PBEsol gives the (100) surface plane of YZnNiGe$_{2}$ in I$\bar{4}$m2 (6.0 Å slab) (remark: doubtful) an average DOS within approximately ±0.2 eV of the Fermi level of 0.610 states/eV per atom. PBEsol predicts that a (010)-oriented film of Au$_{3}$In$_{5}$Sn (t$_{film}$ ≈ 14 Å, surface ∥ parent {110}_cubic, outermost In → Al) has an average DOS within approximately ±0.2 eV of the Fermi level of 0.402 states/eV per atom. r2SCAN gives a (11$\bar{2}$0)-oriented film of MgYAu$_{4}$Zn$_{2}$ (≈9 Å thick, Au → Ag substitution at the outermost Au sites) an average DOS within approximately ±0.2 eV of the Fermi level of 0.454 states/eV per atom. r2SCAN+D3(BJ)-ATM+SOC predicts that the (101) surface plane of PdAuAl$_{4}$ in P4/mmm (6.9 Å slab) has an average DOS within approximately ±0.2 eV of the Fermi level of 0.498 states/eV per atom. r2SCAN gives the (11-20) surface of TaNbN in P-3m1 (9.3 Å film) an average DOS within approximately ±0.2 eV of the Fermi level of 0.531 states/eV per atom. HSEsol+SOC predicts that the (11$\bar{2}$0) surface plane of BaPt$_{3}$ in R$\bar{3}$m (6.8 Å slab) has an average DOS within approximately ±0.2 eV of the Fermi level of 0.565 states/eV per atom. HSE06 predicts that the (10$\bar{1}$0) surface plane of Au$_{2}$Cu in P$\bar{6}$2m (13.0 Å slab) has an average DOS within approximately ±0.2 eV of the Fermi level of 0.224 states/eV per atom. SOGGA gives a (100)-oriented film of LaAg$_{2}$Zn$_{2}$ (thickness ≈ 8 Å, indices referred to the ordered cell, Au substituted for the outermost Ag) an average DOS within approximately ±0.2 eV of the Fermi level of 0.600 states/eV per atom.